LDA predicts that rutile TiO2 with 1 Lu for Ti and 1 Ta for Ti in 16 formula units (lowest arrangement found, stress-free, space group Cm, the ideal rutile cell's axes a ≤ b, single domain at 0 K and fixed strain) (remark: the same calculation in r2SCAN+rVV10 missed its lab check; the rutile cell can't hold a distortion that may lower it; functionals disagree on how polar it is; the cell is polar, so this may be a frozen ferroelectric's response; undoped rutile TiO2 comes out much too soft) has a secant permittivity along b between ±1 MV/cm of 178, an induced polarization along b at 1 MV/cm (stiffer sense) of 15.54 μC cm⁻², a dielectric energy density at 1 MV/cm applied in the less easily polarised sense of the b axis of 6.69 J/cm³, a field-induced polarization at 1 MV/cm along b in the softer sense of 15.89 μC cm⁻² and a dielectric energy density at 1 MV/cm applied in the more easily polarised sense of the b axis of 6.88 J/cm³. HSE06+rVV10 on r²SCAN+rVV10 geometries gives one V atom on a free-standing octahedral (1T) PtS$_2$ monolayer missing one S atom from the upper face and a nearest S atom from the lower face (remark: not checked against measurements; may not be converged; the empty opening is metastable; a trap on the path costs more to leave) a penetration barrier through the sheet from the landing site of 0.47 eV. DD-r²SCAN gives the Mg$_\text{Zr}$-Mg$_\text{Zr}$ complex in monoclinic ZrO$_2$ (energetically preferred configuration in each charge state) (remark: the pair may not be bound; not checked against measurements) a minimum eigenvalue of the elastic dipole tensor P(q = -4), electron chemical potential at the VBM (positive for a defect that expands the host) of -3.2 eV, a P$_2$ (principal elastic dipole components ordered P$_1$ ≤ P$_2$ ≤ P$_3$, positive = expansive), q = -4, E$_F$ = E$_{VBM}$ of 0.7 eV and a P$_1$ in the -4 charge state for E$_F$ = E$_v$ (elastic dipole principal values ordered P$_1$ ≥ P$_2$ ≥ P$_3$, positive for dilatation of the crystal) of 17.0 eV. optB88-vdW//rev-vdW-DF2 predicts that the reaction Si$_3$H$_8$* → SiH$_3$SiHSiH$_3$* + H* on Co/Si-terminated CoSi(100) precovered with 1.9 (Cp) per nm² (periodic surface cell of 1.56 square nanometres) (remark: the same calculation in rev-vdW-DF2 missed its lab check on clean surfaces' barriers; the clean surface's cell may differ in width; the clean surface's value is doubtful) has a transition-state destabilisation relative to the clean surface, both energies referenced to the gas (positive = less stable) of 0.34 eV. LC-ωPBE-D3(BJ)/SMD//B3LYP-D4 predicts that the Si etch reaction in which HF$_2$⁻(aq) accompanied by NH$_4$⁺(aq) cleaves the Si-Si bond of the model cluster SiHF$_2$-SiH$_3$ (associative reaction path, 1 M etchant as a preformed complex, 3 added explicit waters) (remark: this method missed its lab check; the change with temperature is unreliable) has a base-10 logarithm of the per-bond Eyring rate in s⁻¹ at 80 °C and a pre-associated etchant concentration of 1 mol L⁻¹ of -0.4. HSE06 predicts that the Ti$_\text{Mg}$ defect in MgO [Fm-3m] (spin-polarized, total moment 1 μB at charge state +1 and 2 μB at charge state 0) (remark: the carrier changes its orbital on the way; from an extrapolated curve; such barriers missed their lab check, and real ones can be far lower) has an electron capture barrier E$_b$ (classical, CCD, initial charge state q = +1) of 0.01 eV. HSE06 on r²SCAN geometries gives an In atom (bonded to 5 O; 3.74 Å from the defect) at an O vacancy holding one H (charge +1; as H on metal; the missing O was bonded to 4 In; nearest metals In at 1.9 Å, In at 2.4 Å, In at 2.4 Å, In at 2.8 Å and Zn at 3.5 Å) in amorphous In-Zn oxide (In:Zn = 2:1) (remark: such values missed their lab check, which had only other elements; a learned potential made the glass) a C_Q (e²qQ/h) of ¹¹⁵In of 324 MHz. BEEF-vdW on rev-vdW-DF2 geometries gives an ordered monolayer of the carboxylic acid C13H23F3O2 (R-COOH → RCOO* + ½ H2, R = 12,12,12-trifluorododecyl) on unmodified tantalum (110) (grafting density 3.72 molecules/nm², 2 per simulation cell) (remark: not checked against measurements) a WF of the uncoated surface of 5.01 eV. r²SCAN+rVV10 gives the band of the O-H stretch of OH bonded to Hf (the 2nd highest in wavenumber of 3 such; one mode per cell) at the reacting site before the step Hf-O-H* + AlMe3 → Hf-O-AlMe2* + CH4 (earlier: HfCl4 binds at O-H and loses Cl as HCl, then H2O replaces the grafted group's Cl with OH, releasing HCl (three times)) on (101)-oriented alpha-cristobalite SiO$_2$ with 4.9 Q3 Si-OH surface sites per nm² (slab model with a cell area of 1.6 nm²) an average bond length for the stretching mode of 0.959 Å and a k$_∥$ (Cartesian, interatomic, along the bond) of 51.2 eV/Å². rev-vdW-DF2 predicts that a substitutional palladium impurity on a host site 2.3 Å below the stepped (321) face of molybdenum has a height of the palladium atom over the uppermost atoms of the pristine surface of -2.42 Å, an off-centre displacement of the palladium atom of 0.10 Å, a shortest d(Pd–Mo) of 2.71 Å, a partial charge on Pd from Bader analysis of -0.73 e and a maximum host-atom displacement of 0.16 Å. rev-vdW-DF2 gives the band of the scissor of NH2 bonded to two Ru (one mode per cell) at the reacting site before the step NH2* → NH* + H* (earlier: NH2 is adsorbed alone) on Ru(0001) (clean) (slab model with a cell area of 1.0 nm²) (remark: not checked against measurements) an IR band intensity per simulation cell (electric field along the surface normal) of 29 km/mol. r2SCAN predicts that a freestanding [10-10]-oriented nanowire, 0.56 nm in diameter, of Re [P6$_3$/mmc] (8 atoms in one repeat length) (remark: this method missed its lab check on elements' work functions) has a Φ of 3.90 eV. ωB97M-V/C-PCM//B3LYP-D4 gives the aqueous cleavage of the Si-O bond of Si(OH)3-OC(O)CH3 (a cluster model of deposited SiO2) by HF with H3O⁺ (associative reaction path, 1 M etchant as a preformed complex, 3 added explicit waters) (remark: this method missed its lab check) a Gibbs free energy of the reactant complex relative to the separated reactants at 25 °C of 23.0 kJ/mol, a ΔG at 25 °C from the separated reactants to the first transition state (Si–F bond formation with hydrogen transfer) of 51.9 kJ/mol, a ΔG of the adduct intermediate with respect to the separate reactants at 25 °C of 8.2 kJ/mol and a Gibbs free energy of the product complex relative to the separated reactants at 25 °C of -11.3 kJ/mol. RPBE//rev-vdW-DF2 predicts that the reaction TiCpCl3* + H* → TiCpCl2* + HCl* on Si-terminated TiSi(210) (axes b < c < a) (remark: only an estimate, as no saddle converged) has a ΔE‡ from the separately adsorbed reactants of 1.32 eV. r²SCAN on HSE06 geometries predicts that the Be$_\text{B}$-Va$_\text{N}$ complex in zinc-blende BN (charge +1, spin 1/2, about C3v symmetry, nucleus: B with 4 N at 1.52 to 1.59 Å, 2.58 Å from the atom with the most spin, mean of 6 alike) has a C$_Q$(¹¹B) of 0.55 MHz and an atomic spin population (Voronoi partitioning) of 0.001 electrons. DD-PBE0 on HSE06 geometries gives the Cl$_\text{C}$-Ti$_\text{Si}$ complex in 4H-SiC [P6$_3$mc] (4H polytype, charge -1, spin 1, on the quasi-cubic site of C and the quasi-cubic site of Si, about Cs symmetry, nucleus: Si with 3 C at 1.82 to 1.84 Å and 1 Cl at 2.22 Å, 3.8 Å from the atom with the most spin, mean of 2 alike) (remark: the isotropic part lacks core polarization) a Si-29 contact hyperfine constant of -18.9 MHz and an axial component b of the ²⁹Si hyperfine tensor (A∥ = a + 2b) of -1.84 MHz.